zirconium(IV) chloride in #13, -2.4% biaxial strain in the (010) plane
functional: HSE06@PBE
calculated minimum vertical band gap: 5.191 eV

Ag5 Co1 Sn2 in #25, at 2.5 GPa
functional: BLYP
total density of states (TDOS) at EF: 0.583 states/eV per atom
near-EF spin polarization: -53.72 %
largest atomic spin magnetic moment: 1.204 μB

LiNbNCl in P-6m2, +0.8% biaxial strain in the (0001) plane
functional: optB86b-vdW
average DOS within approximately ±0.2 eV of the Fermi level: 0.553 states/eV per atom

N6 Nb1 Ta5 in #8, +2% uniaxial strain along [100]
functional: PBEsol
remark: doubtful
average DOS within approximately ±0.4 eV of the Fermi level: 0.116 states/eV per atom

hafnium mononitride in #225, on the lattice of TiN
functional: SevenNet-0 (machine-learned potential)
polycrystalline longitudinal elastic wave velocity vl: 5.995 km s⁻¹
S-wave velocity of the polycrystalline material: 3.070 km s⁻¹
Debye temperature from elastic constants: 481.5 K
measured: unstrained HfN (NaCl type, Fm-3m): Debye temperature 291 K (298 K, diffraction, X-ray Debye-Waller factors)

O4 Si1 Sn1 in #164
functional: MACE-MPA-0+D3(BJ) (machine-learned potential)
bulk modulus: 92 GPa

Al2 Ga1 N3 in #156, P3m1 order with 17% unlike pairs
functional: rSCAN
remark: doubtful: it includes the strain energy of another functional's geometry
E_f: -1.37 eV atom⁻¹

KYCoO3 in Imm2
functional: r2SCAN
calculated E_gap: 0.48 eV

NaCl-type manganese(II) telluride
functional: PBE
remark: not the ground state
Debye temperature from elastic constants: 246.5 K
measured: MnTe (hexagonal, P63/mmc): Debye temperature 160 K

Si4 Ta1 Ti2 Zr1 in #47, at 6 GPa
functional: PBEsol
atomic volume: 14.7 A^3/atom

hafnium titanate in #113, +2.4% biaxial strain in the (001) plane
functional: SevenNet-0 (machine-learned potential)
E_strain: 12.43 meV per atom
mean biaxial stress (tension positive): 6.823 GPa

Ba2AuGaO4 in P4/mmm
functional: PBE+D4
average DOS within approximately ±0.2 eV of the Fermi level: 0.148 states/eV per atom

Mo2 Ni9 Ti1 in #160, +1% uniaxial strain along [0001]
functional: PET-OMat-S (machine-learned potential)
E_strain: 0.935 meV per atom
axial stress under uniaxial loading (tensile positive): 2.560 GPa

Mg2TiO4 in P4122, -1.5% biaxial strain in the (001) plane
functional: LDA
atomic volume: 10.3 A^3/atom

As1 Nb2 P1 in #8, +0.8% uniaxial strain along [100]
functional: PET-OMAD-S (machine-learned potential)
E_strain: 0.551 meV per atom
axial stress under uniaxial loading (tensile positive): 1.294 GPa

RbOH in Cmcm, +4.5% shear strain between [010] and [001]
functional: HSE06@PBE
calculated E_gap: 4.91 eV

Sn3Ge3N8 in Pm
functional: BLYP
remark: doubtful: it includes the strain energy of another functional's geometry
E_f: 0.33 eV atom⁻¹

As1 Fe1 Mn1 in #189
functional: AM05
magnetic moment per atom: 1.48 Bohr magnetons per atom

Si4 V1 Zr1 in #22
functional: PET-OMat-S (machine-learned potential)
remark: without LO-TO splitting
highest phonon wavenumber at q = 0 (without LO–TO splitting): 431 cm^-1

Al1 As2 B1 in #156
functional: HSE03
calculated E_gap: 0.72 eV

Al4 N1 P3 in #215
functional: SevenNet-l3i5 (machine-learned potential)
E_f: -0.67 eV atom⁻¹

Al1 Au1 in #166
functional: revPBE+D3(BJ)
average DOS within approximately ±0.2 eV of the Fermi level: 0.342 states/eV per atom
average Fermi velocity: 9.667 10⁵ m/s
total energy with respect to the P21/m structure: 104.2 meV per atom

Ga1 O4 Sc1 Zn1 in #160, on the lattice of InGaZnO4
functional: PBEsol+D3(BJ)
remark: without LO-TO splitting
highest phonon wavenumber at q = 0 (without LO–TO splitting): 627 cm^-1

AlWCAs in P3m1
functional: PBEsol
average DOS within approximately ±0.2 eV of the Fermi level: 0.534 states/eV per atom
average Fermi velocity: 6.569 10⁵ m/s
free-carrier plasma energy averaged over all directions: 6.608 eV
in-plane Drude plasma frequency: 5.047 eV
c-axis Drude plasma frequency: 8.948 eV
orientation-averaged ρλ product: 8.309 10⁻¹⁶ Ω m²